When cubic AlBe5 [F-43m, cubic] is calculated with DFT-PBE, the bulk modulus B is 114 GPa.
When trigonal Au3Cs2As2 [P-3m1, trigonal] is calculated with r2SCAN+rVV10, the bulk modulus B is 21 GPa.
We ran r2SCAN+rVV10 on K2Ti6O12S [C2/m] and found that its bulk modulus B is 54 GPa.
We ran DFT-r2SCAN on Ca2AlTaO6 [P21/c] and found that its bulk modulus B is 192 GPa.
We ran DFT-r2SCAN on rhombohedral IrPt3KO8 [R-3m, rhombohedral] and found that its bulk modulus B is 53 GPa.
We ran DFT-r2SCAN on monoclinic AlOHF2 [C2/m, monoclinic] and found that its bulk modulus B is 61 GPa.
We ran r2SCAN+rVV10 on tetragonal ordered Sr0.5Ca0.5S [P4/mmm, tetragonal] and found that its bulk modulus B is 58 GPa.
When orthorhombic La3Li4Ge4 [Immm, orthorhombic] is calculated with DFT-r2SCAN, the bulk modulus B is 57 GPa.
When orthorhombic MnV2BC2 [Cmcm, orthorhombic] (spin polarisation off) is calculated with DFT-PBE, the bulk modulus B is 301 GPa.
When tetragonal FeTa2B2 [P4/mbm, tetragonal] is calculated with DFT-r2SCAN, the bulk modulus B is 273 GPa.
We ran DFT-r2SCAN on Y2AuZn [P4/mmm] (no spin) and found that its bulk modulus B is 78 GPa.
We ran r2SCAN+rVV10 on orthorhombic AuPtLa [Imm2, orthorhombic] and found that its bulk modulus B is 91 GPa.